First-principles data

the gas-phase protolysis WO2Cl2 + (CH3)2NNH2 → WO2(CH3N(CH3)NH)Cl + HCl was studied in transition-state theory with Eckart tunneling on PW6B95-D3(BJ)//ωB97X-D3(BJ) (remark: the same calculation in ωB97M-V missed its lab check on rates), where its log₁₀ of the rate coefficient in cm³ molecule⁻¹ s⁻¹ at 100 °C in the high-pressure limit equals -17.4, its log₁₀ of the rate coefficient in cm³ molecule⁻¹ s⁻¹ at 200 °C in the high-pressure limit equals -17.0, its log₁₀ of the rate coefficient in cm³ molecule⁻¹ s⁻¹ at 300 °C in the high-pressure limit equals -16.7 and its log₁₀ of the rate coefficient in cm³ molecule⁻¹ s⁻¹ at 400 °C in the high-pressure limit equals -16.5.
Within transition-state theory with Eckart tunneling on r2SCAN-D4//ωB97X-D3(BJ), the formation of Mo(BCl<sub>2</sub>O)Cl<sub>4</sub> from MoOCl<sub>3</sub> and BCl<sub>3</sub> via gas-phase addition (remark: not checked against measurements; may be far slower at low pressure) is found to have a log₁₀ of the rate coefficient in cm³ molecule⁻¹ s⁻¹ at 100 °C in the high-pressure limit of -15.8, a log₁₀ of the rate coefficient in cm³ molecule⁻¹ s⁻¹ at 200 °C in the high-pressure limit of -15.7, a log₁₀ of the rate coefficient in cm³ molecule⁻¹ s⁻¹ at 300 °C in the high-pressure limit of -15.6 and a log₁₀ of the rate coefficient in cm³ molecule⁻¹ s⁻¹ at 400 °C in the high-pressure limit of -15.5.
the gas-phase abstraction Sc(N(CH3)2)3 + H → Sc(CH3NCH2)(N(CH3)2)2 + H2 was studied in transition-state theory with Eckart tunneling on r2SCAN-D4//ωB97X-D3(BJ) (remark: not checked against measurements; in ωB97M-V at 300 °C it's limited by collisions, so only an upper bound; overstated, as the saddle lies below the reactants), where its log₁₀ of the rate coefficient in cm³ molecule⁻¹ s⁻¹ at 100 °C in the high-pressure limit equals -8.7, its log₁₀ of the rate coefficient in cm³ molecule⁻¹ s⁻¹ at 200 °C in the high-pressure limit equals -8.6, its log₁₀ of the rate coefficient in cm³ molecule⁻¹ s⁻¹ at 300 °C in the high-pressure limit equals -8.6 and its log₁₀ of the rate coefficient in cm³ molecule⁻¹ s⁻¹ at 400 °C in the high-pressure limit equals -8.5.
the gas-phase protolysis WCl5 + CH3C(O)OH → W(CH3C(O)O)Cl4 + HCl was studied in transition-state theory with Eckart tunneling on ωB97M-V//ωB97X-D3(BJ) (remark: this method missed its lab check on rates; part of the path wasn't followed, so the barrier may be higher; overstated, as the saddle lies below the reactants; strong spin-orbit coupling is left out), where its log₁₀ of the rate coefficient in cm³ molecule⁻¹ s⁻¹ at 100 °C in the high-pressure limit equals -13.1, its log₁₀ of the rate coefficient in cm³ molecule⁻¹ s⁻¹ at 200 °C in the high-pressure limit equals -13.3, its log₁₀ of the rate coefficient in cm³ molecule⁻¹ s⁻¹ at 300 °C in the high-pressure limit equals -13.4 and its log₁₀ of the rate coefficient in cm³ molecule⁻¹ s⁻¹ at 400 °C in the high-pressure limit equals -13.4.
Within transition-state theory with Eckart tunneling on PW6B95-D3(BJ)//ωB97X-D3(BJ), the gas-phase protolysis TiH(CH3)Cp2 + H2 → TiH2Cp2 + CH4 (remark: the same calculation in ωB97M-V missed its lab check on rates; part of the path wasn't followed, so the barrier may be higher) is found to have a log₁₀ of the rate coefficient in cm³ molecule⁻¹ s⁻¹ at 100 °C in the high-pressure limit of -18.6, a log₁₀ of the rate coefficient in cm³ molecule⁻¹ s⁻¹ at 200 °C in the high-pressure limit of -17.6, a log₁₀ of the rate coefficient in cm³ molecule⁻¹ s⁻¹ at 300 °C in the high-pressure limit of -16.9 and a log₁₀ of the rate coefficient in cm³ molecule⁻¹ s⁻¹ at 400 °C in the high-pressure limit of -16.4.
Within transition-state theory with Eckart tunneling on r2SCAN-D4//ωB97X-D3(BJ), the gas-phase abstraction Rh(EtCp)(cod) + CH3 → Rh(cyclo[CH2CH2CHCHCH2CHCHCH])(EtCp) + CH4 (cod: 1,5-cyclooctadiene) (remark: not checked against measurements) is found to have a log₁₀ of the rate coefficient in cm³ molecule⁻¹ s⁻¹ at 100 °C in the high-pressure limit of -15.1, a log₁₀ of the rate coefficient in cm³ molecule⁻¹ s⁻¹ at 200 °C in the high-pressure limit of -14.8, a log₁₀ of the rate coefficient in cm³ molecule⁻¹ s⁻¹ at 300 °C in the high-pressure limit of -14.5 and a log₁₀ of the rate coefficient in cm³ molecule⁻¹ s⁻¹ at 400 °C in the high-pressure limit of -14.3.
Within transition-state theory with Eckart tunneling on PW6B95-D3(BJ)//ωB97X-D3(BJ), the gas-phase reaction WCl5 + SiH3OH → W(OSiH3)Cl4 + HCl (second reactant: a molecular model of a lone silanol, in its smallest model; surface modeled: silica) (remark: not checked against measurements; strong spin-orbit coupling is left out) is found to have a log₁₀ of the rate coefficient in cm³ molecule⁻¹ s⁻¹ at 100 °C in the high-pressure limit of -14.7, a log₁₀ of the rate coefficient in cm³ molecule⁻¹ s⁻¹ at 200 °C in the high-pressure limit of -14.7, a log₁₀ of the rate coefficient in cm³ molecule⁻¹ s⁻¹ at 300 °C in the high-pressure limit of -14.6 and a log₁₀ of the rate coefficient in cm³ molecule⁻¹ s⁻¹ at 400 °C in the high-pressure limit of -14.5.
the gas-phase protolysis MoH2Cp2 + (CH3)2NNH2 → MoH(CH3N(CH3)NH)Cp2 + H2 was studied in transition-state theory with Eckart tunneling on PW6B95-D3(BJ)//ωB97X-D3(BJ) (remark: the same calculation in ωB97M-V missed its lab check on rates), where its log₁₀ of the rate coefficient in cm³ molecule⁻¹ s⁻¹ at 100 °C in the high-pressure limit equals -51.5, its log₁₀ of the rate coefficient in cm³ molecule⁻¹ s⁻¹ at 200 °C in the high-pressure limit equals -43.9, its log₁₀ of the rate coefficient in cm³ molecule⁻¹ s⁻¹ at 300 °C in the high-pressure limit equals -38.9 and its log₁₀ of the rate coefficient in cm³ molecule⁻¹ s⁻¹ at 400 °C in the high-pressure limit equals -35.4.
Within transition-state theory with Eckart tunneling on PBE0-D3(BJ)//ωB97X-D3(BJ), the ligand redistribution TiI4(g) + In(CH3)3(g) → Ti(CH3)I3(g) + In(CH3)2I(g) (remark: not checked against measurements; part of the path wasn't followed, so the barrier may be higher) is found to have a log₁₀ of the rate coefficient in cm³ molecule⁻¹ s⁻¹ at 100 °C in the high-pressure limit of -16.7, a log₁₀ of the rate coefficient in cm³ molecule⁻¹ s⁻¹ at 200 °C in the high-pressure limit of -16.4, a log₁₀ of the rate coefficient in cm³ molecule⁻¹ s⁻¹ at 300 °C in the high-pressure limit of -16.2 and a log₁₀ of the rate coefficient in cm³ molecule⁻¹ s⁻¹ at 400 °C in the high-pressure limit of -16.0.
the gas-phase abstraction RhH(PF3)4 + Cl → Rh(PF3)4 + HCl was studied in transition-state theory with Eckart tunneling on PW6B95-D3(BJ)//ωB97X-D3(BJ) (remark: not checked against measurements; in ωB97M-V at 300 °C it's limited by collisions, so only an upper bound; overstated, as the saddle lies below the reactants), where its log₁₀ of the rate coefficient in cm³ molecule⁻¹ s⁻¹ at 100 °C in the high-pressure limit equals -9.4, its log₁₀ of the rate coefficient in cm³ molecule⁻¹ s⁻¹ at 200 °C in the high-pressure limit equals -9.4, its log₁₀ of the rate coefficient in cm³ molecule⁻¹ s⁻¹ at 300 °C in the high-pressure limit equals -9.3 and its log₁₀ of the rate coefficient in cm³ molecule⁻¹ s⁻¹ at 400 °C in the high-pressure limit equals -9.3.
Within transition-state theory with Eckart tunneling on PW6B95-D3(BJ)//ωB97X-D3(BJ), the gas-phase ligand exchange Ir(acac)(cod) + Al(CH3)2Cl → Ir(cod)Cl + Al(acac)(CH3)2 (acac: acetylacetonate, cod: 1,5-cyclooctadiene) (remark: not checked against measurements; in ωB97M-V at 300 °C it's limited by collisions, so only an upper bound; one step's saddle wasn't found in DFT; overstated, as the saddle lies below the reactants; the pair may be trapped as a complex) is found to have a log₁₀ of the rate coefficient in cm³ molecule⁻¹ s⁻¹ at 100 °C in the high-pressure limit of -9.6, a log₁₀ of the rate coefficient in cm³ molecule⁻¹ s⁻¹ at 200 °C in the high-pressure limit of -9.5, a log₁₀ of the rate coefficient in cm³ molecule⁻¹ s⁻¹ at 300 °C in the high-pressure limit of -9.6 and a log₁₀ of the rate coefficient in cm³ molecule⁻¹ s⁻¹ at 400 °C in the high-pressure limit of -9.9.
Within transition-state theory with Eckart tunneling on PBE0-D3(BJ)//ωB97X-D3(BJ), the homogeneous gas-phase step Zr(N(CH<sub>3</sub>)<sub>2</sub>)4 + CH<sub>3</sub> ⟶ CH<sub>4</sub> + Zr(CH<sub>3</sub>NCH<sub>2</sub>)(N(CH<sub>3</sub>)<sub>2</sub>)3 (remark: not checked against measurements) is found to have a log₁₀ of the rate coefficient in cm³ molecule⁻¹ s⁻¹ at 100 °C in the high-pressure limit of -14.6, a log₁₀ of the rate coefficient in cm³ molecule⁻¹ s⁻¹ at 200 °C in the high-pressure limit of -14.3, a log₁₀ of the rate coefficient in cm³ molecule⁻¹ s⁻¹ at 300 °C in the high-pressure limit of -14.0 and a log₁₀ of the rate coefficient in cm³ molecule⁻¹ s⁻¹ at 400 °C in the high-pressure limit of -13.7.